Computed values

Compound & Symmetry & Case & Method & Remark & Result \\
\hline
TiN(111), with a full layer of F in the places of the next N & - & band of the symmetric Ti-F stretch of F bonded to three Ti (mixed with the motion of the slab's own bonds; the lower in wavenumber of 2 such; 11 modes per cell), 0.9 nm² cell & r²SCAN+rVV10 & such values missed their lab check in r2SCAN+rVV10; an idealized termination; less sure, as it couples to atoms that were held & intensity-weighted average harmonic wavenumber 431 cm-1 \\
amorphous InGaZnO4 slab bearing 6.9 OH per square nanometer of surface & - & band of the Hf-Cl stretch of Cl bonded to Hf (one mode per cell) at the reacting site after the step O-H* + O-HfCl3* → (O)2HfCl2* + HCl (earlier: HfCl4 binds at O-H and loses Cl as HCl), slab model with a cell area of 1.2 nm² & rev-vdW-DF2 & not checked against measurements; one small patch, and a learned potential made the glass; the product may have lower forms; less sure, as it couples to atoms that were held & infrared intensity per cell for polarization perpendicular to the surface 2.6 km/mol \\
H in place of one Ir atom in the top plane of the stepped Ir(211) surface & - & H sits at the side of the vacancy, whose formation is included & rev-vdW-DF2 & this method missed its lab check on pure metals & substitutional energy of H in place of Ir (H from ½ H2 gas, Ir to bulk Ir) -0.25 eV; energy change on moving the impurity to this site from an equivalent site 4.6 Å below the surface -2.29 eV \\
diamond cubic Si & Fd-3m & Al on Si's site next to Se on Si's site, in its lowest form at each charge & DFT-HSE06 & - & formation energy change ΔE_form of the defect in charge state 0 for a -1.5% hydrostatic change in cell volume 78 meV; formation energy change ΔE_form of the defect in charge state 0 for a +1.5% hydrostatic change in cell volume -79 meV; strain-induced change in formation energy of the defect in charge state 0, most favourable orientation, (001) biaxial strain of -2% 89 meV; strain-induced change in formation energy of the defect in charge state 0, most favourable orientation, (001) biaxial strain of +2% -179 meV; ΔE_form (-1% strain, uniaxial stress ∥ [110], q = 0, most stable orientation) 9 meV; ΔE_form (+1% strain, uniaxial stress ∥ [110], q = 0, most stable orientation) -61 meV \\